| formula | symmetry | theory | result |
|---|---|---|---|
| CaCu<sub>4</sub>Si<sub>2</sub> | #65 | r2SCAN | D(E<sub>F</sub>) 0.32 per eV per atom |
| LaCo<sub>4</sub>B | #191 | r2SCAN | formation energy -0.10 eV per atom |